{"formula": "Pb2Mn3Ge2O12", "sg": "R-3, no. 148", "xc": "r²SCAN+rVV10", "theoretical density [g/cm³]": 5.85, "E_hull (compound itself excluded from the hull) [meV per atom]": 58, "cohesive energy [eV atom⁻¹]": 4.92}